ωB97M-V//ωB97X-D3(BJ) predicts that the gas-phase abstraction Co(tmeda)Cl2 + CH3 → Co(CH3N(CH3)CH2CHN(CH3)CH3)Cl2 + CH4 (tmeda: tetramethylethylenediamine) (remark: this method missed its lab check on activation energies; spin-contaminated) has a Δ‡H at 298 K (triplet PES, referenced to separated reactants) of 41.2 kJ mol⁻¹.

PBE0-D3(BJ) gives the gas-phase reaction SnCl4 + H2O → SnCl3(OH) + HCl (remark: not checked against measurements; the saddle lies below the separated products; the barrier from the reactants' complex may be much higher) a one-step activation enthalpy at 298 K relative to the separated reactants of 55.9 kJ mol⁻¹ and an entropy change from separated reactants to the transition state of one step (298 K, 1 bar) of -129 J/(mol K).

ωB97M-V//ωB97X-D3(BJ) predicts that the gas-phase oxidative addition Pt(acac)2 + H2O → PtH(acac)2(OH) (acac: acetylacetonate) (remark: this method missed its lab check on activation energies) has an activation enthalpy at 298 K relative to the separated reactants on the singlet surface of 200.3 kJ mol⁻¹.

CCSD(T)//PBE0-D3(BJ) predicts that the gas-phase reaction TiH(OiPr)3 → Ti(OiPr)2 + iPrOH (remark: not checked against measurements; the saddle lies below the separated products; the products need a change of spin) has a single-step barrier height in enthalpy at 298 K of 235.1 kJ mol⁻¹.